Computed values

Be at the Σ5 (310)[001] symmetric tilt grain boundary in bcc Mo, one solute atom per 0.78 nm² | GGA-PBEsol (remark: the same calculation in r2SCAN missed its lab check) | lowest segregation energy, referenced to a substitutional site in bulk Mo (negative values favour segregation) -1.07 eV